Calculated properties

bare Pt(111) surface, reaction MoO2Br2 → MoO2Br* + Br*, 1.07 nm² cell, gas at 10 Pa / transition-state theory on rev-vdW-DF2//r²SCAN+rVV10 (remark: this method missed its lab check on sticking probabilities; its electronic state is in doubt) / log10 of the reverse rate constant in s⁻¹ at 250 °C: 2.0
bare Ru(0001) surface, reaction RuO4 → RuO3* + O* at a full inhibitor layer of 2,2,6,6-tetramethyl-3,5-heptanedione (enol) (bound by Hthd → C11H19O2* + ½ H2; 1.9 per nm²), 1.57 nm² cell, gas at 10 Pa / transition-state theory on rev-vdW-DF2//r²SCAN+rVV10 (remark: not checked against measurements; from a constrained structure, not a true saddle; other bonds change too; the inhibitors move aside, over an unknown barrier; the top may be a constrained point on the way into the layer; with estimated vibrations) / log10 of the reverse rate constant in s⁻¹ at 250 °C: -29.5
a-HfO2 with an OH site density of 6.7 sites/nm², reaction O-H* + WCl5 → O-WCl4* + HCl, 1.19 nm² cell, gas at 10 Pa / transition-state theory on HSE06-D3(BJ)//r²SCAN+rVV10 (remark: r2SCAN+rVV10 missed its lab check on sticking probabilities; a higher saddle may lie on the way; one patch of a glass that a learned potential made; other bonds change too; the saddle may be that of another motion; with estimated vibrations) / log10 of the reverse rate constant in s⁻¹ at 250 °C: 12.5 / log10 of the reaction probability per surface collision at 250 °C: 0.0
a-SiO2 with an OH site density of 4.1 sites/nm², reaction OH* + pyrrole → NC4H4* + H2O, 1.45 nm² cell, gas at 10 Pa / transition-state theory on optB88-vdW//r²SCAN+rVV10 (remark: r2SCAN+rVV10 missed its lab check on sticking probabilities; an approximate top, which may be no true saddle; one patch of a glass that a learned potential made; the slab has a lower form) / log10 of the reverse rate constant in s⁻¹ at 250 °C: 10.0 / log10 of the reaction probability per surface collision at 250 °C: -11.2
amorphous Ta2O5 with 4.7 OH per nm², reaction O-H* + MoO2Cl2 → O-MoO2Cl* + HCl at a full inhibitor layer of acetic acid (bound by AcOH + OH* → C2H3O2* + H2O; 3.9 per nm²), less one molecule per cell,, 1.27 nm² cell, gas at 10 Pa / transition-state theory on ωB97M-V//r²SCAN+rVV10 (remark: not checked against measurements; from a constrained structure, not a true saddle; one patch of a glass that a learned potential made; other bonds change too; the slab has a lower form; with estimated vibrations) / log10 of the reverse rate constant in s⁻¹ at 400 °C: 7.7
amorphous Si3N4 with 4.3 NH2 and 4.3 NH per nm², reaction N-H* + Ru(EtCp)(dmpd) → N-Ru(EtCp)* + Hdmpd (Ru(EtCp)(dmpd) = (2,4-dimethylpentadienyl)(ethylcyclopentadienyl)ruthenium) at a full inhibitor layer of acetylacetone (enol) (bound by Hacac + NH2* → C5H7O2* + NH3; 3.4 per nm²), less one molecule per cell,, 1.16 nm² cell, gas at 10 Pa / transition-state theory on r²SCAN+rVV10 (remark: not checked against measurements; a higher saddle may lie on the way; from a constrained structure, not a true saddle; its edge-sharing tetrahedra may be unusually reactive; one patch of a glass that a learned potential made; the constraint may raise the top; the slab has a lower form; with estimated vibrations) / log10 of the reverse rate constant in s⁻¹ at 250 °C: 12.9 / log10 of the reaction probability per surface collision at 250 °C: -25.1
bare W(110) surface, reaction HfCl4 → HfCl3* + Cl* at a full inhibitor layer of trichloro(propyl)silane (bound by Si(nPr)Cl3 → SiC3H7* + 3 Cl*; 1.3 per nm²), 1.48 nm² cell, gas at 10 Pa / transition-state theory on r²SCAN+rVV10 (remark: not checked against measurements; from a constrained structure, not a true saddle; the inhibitors move aside, over an unknown barrier; with estimated vibrations) / log10 of the reverse rate constant in s⁻¹ at 250 °C: 6.4 / log10 of the reaction probability per surface collision at 250 °C: 0.0
hydroxylated monoclinic ZrO2(-111), with 4.5 bridging OH per nm², reaction O-H* + RuO4 → O-RuO3(OH)*, 1.33 nm² cell, gas at 10 Pa / transition-state theory on r²SCAN+rVV10 (remark: this method missed its lab check on sticking probabilities; other bonds change too) / log10 of the reverse rate constant in s⁻¹ at 250 °C: 6.0
clean TiN (100) facet, reaction Ru(EtCp)2 → C14H17Ru* + H* (by C-H scission, on the surface's metal atoms; Ru(EtCp)2 = bis(ethylcyclopentadienyl)ruthenium) at a full inhibitor layer of hexamethyldisilazane (bound by SiMe3(NHSiMe3) → Si2C6H18N* + ½ H2; 1.7 per nm²), less one molecule per cell,, 1.78 nm² cell, gas at 10 Pa / transition-state theory on rev-vdW-DF2//r²SCAN+rVV10 (remark: not checked against measurements; from a constrained structure, not a true saddle; its electronic state is in doubt; other bonds change too; with estimated vibrations) / log10 of the reverse rate constant in s⁻¹ at 250 °C: 13.0
bare Co(0001) surface, reaction C6H6N* + H2O → aniline + OH* at a full inhibitor layer of aniline (bound by aniline → C6H6N* + ½ H2; 2.0 per nm²), 1.47 nm² cell, gas at 10 Pa / transition-state theory on r²SCAN+rVV10 (remark: this method missed its lab check on layers' densities and losses; an unconfirmed saddle; the reference surface isn't in its lowest form; the saddle covers only part of the step; the top comes before the co-reactant splits; with estimated vibrations) / log10 of the reverse rate constant in s⁻¹ at 250 °C: 9.9 / log10 of the reaction probability per surface collision at 250 °C: -2.2
a-Al2O3 with an OH site density of 7.2 sites/nm², reaction OctPO3H2 → C8H18O3P* + H* (by O-H scission; OctPO3H2 = octylphosphonic acid), 2.22 nm² cell, gas at 10 Pa / transition-state theory on optB88-vdW//r²SCAN+rVV10 (remark: r2SCAN+rVV10 missed its lab check on sticking probabilities; one patch of a glass that a learned potential made; other bonds change too; the slab has a lower form) / log10 of the reverse rate constant in s⁻¹ at 250 °C: 7.5
bare Mo(110), reaction MoO2Cl2 → MoOCl2* + O* at a full inhibitor layer of butylamine (bound by BuNH2 → C4H10N* + ½ H2; 5.9 per nm²), less one molecule per cell,, 1.54 nm² cell, gas at 10 Pa / transition-state theory on optB88-vdW//r²SCAN+rVV10 (remark: not checked against measurements; from a constrained structure, not a true saddle; other bonds change too; the top may be a constrained point on the way into the layer; with estimated vibrations) / log10 of the reverse rate constant in s⁻¹ at 400 °C: -9.9
bare Cu(111) surface, reaction [C4H9O3P]H* + Hf(NEtMe)4 → [C4H9O3P]Hf(NEtMe)3* + HNEtMe (Hf(NEtMe)4 = tetrakis(ethylmethylamido)hafnium) at a full inhibitor layer of butylphosphonic acid (bound by BuPO3H2 → PC4H10O3* + ½ H2; 5.4 per nm²), less one molecule per cell,, 1.48 nm² cell, gas at 10 Pa / transition-state theory on optB88-vdW//r²SCAN+rVV10 (remark: not checked against measurements; a chelated product may be lower; a product has no bond to the surface, and might desorb; an unconfirmed saddle; the reference layer relaxed to a lower form; with estimated vibrations) / log10 of the reverse rate constant in s⁻¹ at 250 °C: 1.0